compound	case	functional	work function [eV]
IrRhAl4	(010) film, about 7 Å thick (on the ordered crystal's own axes), with Pt for the outermost Al	DFT-PBEsol	5.35